First-principles data

[r²SCAN+SOC] monoclinic Ti in #12, Hf_Ti (site 1 of 2), 1 in every 36 substituted (remark: doubtful: it includes the strain energy of another functional's geometry): substitution energy E_sub = 0.15 eV
[DFT (LDA)] cubic VPd3 in #221, Mg_Pd, 1 in every 24 substituted: average DOS within approximately ±0.4 eV of the Fermi level = 1.028 states/eV per atom, spin polarization near the Fermi level = 78.41 %, largest on-site spin moment = 1.571 μB
[DFT-HSE06] rhombohedral CoRhF6(11-20) slab in #148, 7.4-Å-thick slab: calculated bandgap energy = 1.72 eV
[DFT-HSE06] monoclinic ordered InP0.375As0.25Sb0.375 in #8, neutral Va_In (site 8 of 8), supercell of 48 atoms (remark: doubtful: the moment doesn't fit the electron count, so bands are partly filled on this k-mesh): calculated E_gap (HOMO-LUMO) = 0.000 eV, total spin moment per cell = 1.5 μB, largest on-site spin moment = 0.245 μB